## gas-phase ligand exchange between MoF5 and Al(N(CH3)2)3 to form Mo(N(CH3)2)F4 and Al(N(CH3)2)2F
transition-state theory with Eckart tunneling on PBE0-D3(BJ)//ωB97X-D3(BJ) results
remark: not checked against measurements; in ωB97M-V at 300 °C it's limited by collisions, so only an upper bound; a lower saddle may exist; overstated, as the saddle lies below the reactants; the pair may be trapped as a complex
log10 of the high-pressure-limit rate constant (cm³ molecule⁻¹ s⁻¹) at 100 °C: -9.6
log10 of the high-pressure-limit rate constant (cm³ molecule⁻¹ s⁻¹) at 200 °C: -9.6
log10 of the high-pressure-limit rate constant (cm³ molecule⁻¹ s⁻¹) at 300 °C: -9.5
log10 of the high-pressure-limit rate constant (cm³ molecule⁻¹ s⁻¹) at 400 °C: -9.5

## gas-phase ligand exchange Hf(N(CH3)2)3Cp + SiH2Cl2 → Hf(N(CH3)2)2CpCl + SiH2ClN(CH3)2
transition-state theory with Eckart tunneling on PBE0-D3(BJ)//ωB97X-D3(BJ) results
remark: not checked against measurements; overstated, as the saddle lies below the reactants
log10 of the high-pressure-limit rate constant (cm³ molecule⁻¹ s⁻¹) at 100 °C: -18.5
log10 of the high-pressure-limit rate constant (cm³ molecule⁻¹ s⁻¹) at 200 °C: -18.3
log10 of the high-pressure-limit rate constant (cm³ molecule⁻¹ s⁻¹) at 300 °C: -18.1
log10 of the high-pressure-limit rate constant (cm³ molecule⁻¹ s⁻¹) at 400 °C: -18.0